First-principles data

| Formula | System | Functional | Remark | Al 2p3/2 binding energy shift relative to the substrate peak [eV] |
|---|---|---|---|---|
| bare AlN (101̄0) substrate | surface Al atom (bonded to 3 N, and to F of the adsorbate; level with the adsorbate-free surface's top heavy atom; one of 4 alike) beside reacted MoF6 (split into F4Mo (on Al and N) and 2 × F (on Al)), surface concentration Γ = 1.08 nm⁻² | PBEsol ΔSCF on r²SCAN+rVV10 geometries | its lab check passed, but had no case like this; other products may be lower | 0.54 |
| hydroxylated α-Al2O3(0001), with 15.3 bridging OH per nm² | Al atom (bonded to 3 O, and to O of the surface) of intact adsorbed Al(OMe)3, coverage 0.73 per nm² | HSE06 ΔSCF on r²SCAN+rVV10 geometries | its lab check passed, but had no case like this | 0.87 |